Task: estimate the HSE06 on r2SCAN geometries result for a Zn atom (bonded to 4 O; 3.40 Å from the defect) at an O vacancy holding one H (charge +1; as H on metal; the missing O was bonded to 2 In, 1 Ga and 1 Zn; nearest metals Ga at 2.0 Å, In at 2.0 Å, In at 2.5 Å, Zn at 2.8 Å and Zn at 3.5 Å) in amorphous InGaZnO4 of low density (4.75 g/cm³) (remark: such values missed their lab check; a learned potential made the glass).
Answer: nuclear quadrupole coupling constant C_Q of ⁶⁷Zn 23.5 MHz